Computed values

MgHf2ZrRh4 (R-3m) was studied in DFT (r2SCAN), where its mean atoms-in-molecules (AIM) charge on Mg equals 1.58 e, its mean atoms-in-molecules (AIM) charge on Hf equals 1.65 e, its mean atoms-in-molecules (AIM) charge on Zr equals 1.68 e and its mean atoms-in-molecules (AIM) charge on Rh equals -1.64 e.

Ba5Ge2Si (I4/mcm) was studied in DFT (r2SCAN), where its mean atoms-in-molecules (AIM) charge on Ba equals 1.09 e, its mean atoms-in-molecules (AIM) charge on Ge equals -1.60 e and its mean atoms-in-molecules (AIM) charge on Si equals -2.23 e.

Within DFT (r2SCAN), monoclinic PbGe(PO₄)₂ (C2/m) is found to have a mean atoms-in-molecules (AIM) charge on Pb of 1.59 e, a mean atoms-in-molecules (AIM) charge on Ge of 2.70 e, a mean atoms-in-molecules (AIM) charge on P of 3.89 e and a mean atoms-in-molecules (AIM) charge on O of -1.51 e.

Within r²SCAN+U, MgCoP2O7 (P-1) is found to have a mean atoms-in-molecules (AIM) charge on Mg of 1.79 e, a mean atoms-in-molecules (AIM) charge on Co of 1.48 e, a mean atoms-in-molecules (AIM) charge on P of 3.90 e and a mean atoms-in-molecules (AIM) charge on O of -1.58 e.

Within DFT (r2SCAN), orthorhombic Fe₃AuO (Cmcm) is found to have a mean atoms-in-molecules (AIM) charge on Fe of 0.74 e, a mean atoms-in-molecules (AIM) charge on Au of -0.90 e and a mean atoms-in-molecules (AIM) charge on O of -1.32 e.

Within DFT (r2SCAN), LaPtAl4 (Cmcm) is found to have a mean atoms-in-molecules (AIM) charge on La of 1.26 e, a mean atoms-in-molecules (AIM) charge on Pt of -4.22 e and a mean atoms-in-molecules (AIM) charge on Al of 0.74 e.

tetragonal Sr₂MgAu₃Zn₄ (P4̄m2) was studied in DFT (r2SCAN), where its mean atoms-in-molecules (AIM) charge on Sr equals 1.41 e, its mean atoms-in-molecules (AIM) charge on Mg equals 1.43 e, its mean atoms-in-molecules (AIM) charge on Au equals -1.28 e and its mean atoms-in-molecules (AIM) charge on Zn equals -0.10 e.

orthorhombic LaRhAl₂ (Cmcm) was studied in DFT (r2SCAN), where its mean atoms-in-molecules (AIM) charge on La equals 1.36 e, its mean atoms-in-molecules (AIM) charge on Rh equals -3.34 e and its mean atoms-in-molecules (AIM) charge on Al equals 0.99 e.